First-principles data

Calculations on a (001)-oriented surface of Pt-Cu compound PtCu2 [I4_1/amd, #141] (5.6 Å film) with DFT (PBEsol) yield a specific surface energy of 2.06 J m⁻².
With CHGNet 0.3.0+D3(BJ) (machine-learned potential), we obtain for a (11-20)-oriented surface of BeZnS2 (beryllium zinc sulfide) [Cm, #8] (5.4 Å film) a specific surface energy of 0.60 J m⁻².